formula	symmetry	system	method	result
RbInH2	Cmcm	-	r²SCAN	In–H nearest-neighbor distance 1.83 angstrom; Rb–H nearest-neighbor distance 2.96 angstrom
Ag2InMg4Pd	R-3m	-	r²SCAN	V/N 18.4 Å^3/atom
Fe4Mn	I4/m	-	r²SCAN	Mn local moment 3.51 Bohr magnetons; Fe local moment 2.83 Bohr magnetons
Cd3Cs4F10	I4/mmm	-	r²SCAN	mean Bader atomic volume of cesium 33.2 Å3; mean Bader atomic volume of cadmium 13.9 Å3; mean Bader atomic volume of fluorine 15.1 Å3
InLaNi2	Pmma	-	r²SCAN	V/N 19.3 Å^3/atom
BaMnSn2Br8	P-1	119Sn Mössbauer spectrum	r²SCAN+rVV10	tin isomer shift referenced to SnO2 or CaSnO3 3.83 mm/s; Mössbauer quadrupole splitting of tin 1.13 mm/s; electric field gradient V_zz at Sn -13.5 ×10²¹ V/m²; Sn quadrupolar asymmetry parameter η_Q 0.25
F3La	Pmmn	-	r²SCAN	ΔE(VB1–VB2) 0.06 eV
HgGaSeBr	P3m1	-	r²SCAN+rVV10	hole effective mass in the ab plane 0.60 mₑ; hole effective mass along the c axis 1.0 mₑ
Br2F4Rb2Ru	P-1	-	r²SCAN	V/N 23.6 Å^3/atom
KPt2Te3	R-3m	-	r²SCAN+rVV10	occupation n_5p per Te atom 4.3; mean energy of the filled tellurium 5p states measured from the valence band edge -3.10 eV
Cu2CdSnSe2S2	C2	-	r²SCAN	effective mass of holes at 12° to the ab-plane normal 0.75 mₑ; b-axis hole effective mass 0.87 mₑ; hole effective mass at 12° from the a axis 1.1 mₑ
Ti2Ni2PdPtAl2	P-4m2	-	r²SCAN	electric field gradient V_zz at Ti 0.83 ×10²¹ V/m²; Ti quadrupolar asymmetry parameter η_Q 0.80; abs(C_Q) for Ti 4.98 MHz; Ti NQR frequency ν_NQR (highest line) 0.994 MHz; electric field gradient V_zz at Pd -0.36 ×10²¹ V/m²; Pd quadrupolar asymmetry parameter η_Q 0.00
AgPd2Se4	Fd-3m	-	r²SCAN	wavelength of the dip in R(λ) 520 nm; reflectivity at the dip 47 %
Ag2HO4P	P3112	-	r²SCAN	electron mass m* in the basal (ab) plane 0.58 mₑ; m_e* along c 0.53 mₑ
AuBa8N2	C2/m	-	r²SCAN+rVV10	V/N 51.4 Å^3/atom
CdGd4Pt	F-43m	-	r²SCAN	formation energy -0.60 eV per atom
BLa2Pt8	Amm2	-	r²SCAN	elastic tensor component C44 41.7 GPa; elastic tensor component C55 55.7 GPa; elastic tensor component C66 101 GPa
GeHfNb2	Cmcm	-	r²SCAN	ħω_p 4.02 eV; root-mean-square Fermi velocity 4.55 ×10⁵ m/s; interconnect figure of merit ρλ 15.4 ×10⁻¹⁶ Ω m²; minimum plasma energy ħω_p 2.57 eV; largest principal value of ω_p 4.96 eV; resistivity–mean free path product along the best axis 9.95 ×10⁻¹⁶ Ω m²
AsAu2InSe4	P1	-	r²SCAN + SOC	r2SCAN E_g w/ SOC 0.88 eV
AlIrRhTi	F-43m	-	r²SCAN	abs. cross section per particle volume (small sphere in water, 400–700 nm) 8.8 μm²/μm³; abs. cross section per particle volume (small sphere in water, 700–1350 nm) 4.6 μm²/μm³
Cu2CdSiSe4	I-42m	-	r²SCAN	ΔE(VB1–VB2) 0.00 eV
Ca2LaO6Ta	C2/m	-	r²SCAN	calculated minimum direct band gap 4.15 eV; calculated band gap with SOC 3.93 eV
Co2HfNi	P4/mmm	-	r²SCAN	V/N 12.8 Å^3/atom
Bi2GaIn8	C2/m	-	r²SCAN	abs. cross section per particle volume (small sphere in water, 400–700 nm) 7.4 μm²/μm³; abs. cross section per particle volume (small sphere in water, 700–1350 nm) 1.8 μm²/μm³
Ga2Mn6N	P4/mmm	-	r²SCAN	J_s 0.72 T; spin polarization at the Fermi level -2 %
BiRh2Se2	P21/m	-	r²SCAN	ħω_p (intraband, unscreened) 3.03 eV; smallest principal value of unscreened ħω_p 2.07 eV; ħω of the lowest plasmon 18.97 eV; opaque-surface solar absorptance α_sol 47 %; T_vis of a 10 nm film 25 %; bandwidth of hyperbolic dispersion 0.00 eV
Ag2Au5Ba4	P2/m	-	r²SCAN	ε′(633 nm) -1.2; ε″(633 nm) 13
AgSe3SrY	Cmcm	-	r²SCAN+rVV10	hole effective mass along the a axis 0.64 mₑ; hole effective mass along the c axis 0.70 mₑ; b-axis hole effective mass 1.4 mₑ
G-phase Co16Sc6Si7	-	-	r²SCAN	bulk modulus B 161 GPa
Gd2Al3Ge4	Cmce	-	r²SCAN	occupation n_4s per Ge atom 1.3; centre of gravity of the occupied Ge 4s states with respect to the Fermi energy -8.90 eV; occupation n_4p per Ge atom 2.9; centre of gravity of the occupied Ge 4p states with respect to the Fermi energy -3.48 eV
Mn2FeIr	I-4m2	-	r²SCAN	Fe local moment 3.06 Bohr magnetons; Ir local moment 0.28 Bohr magnetons
AsFe3N	I4/mcm	-	r²SCAN	abs(C_Q) for N 0.678 MHz; N NQR frequency ν_NQR (highest line) 0.509 MHz